Computed values

Crystal & Symmetry & Case & Method & Result \\
\hline
monoclinic Sn3Sb6Te11Se & Cm, #8 & - & HSE06 & calculated band gap 0.56 eV \\
monoclinic GaAl2Sb3(010) & Cc, #9 & 19.5 Å film & HSE06 & surface energy 0.58 J/m2 \\
monoclinic Sc3SbSe2 & C2/c, #15 & - & PBEsol & energy of formation -1.44 eV/atom \\
monoclinic Pd3NiGe4 & Pm, #6 & - & PBEsol & density of states within about 0.4 eV of the Fermi level 0.298 states/eV per atom \\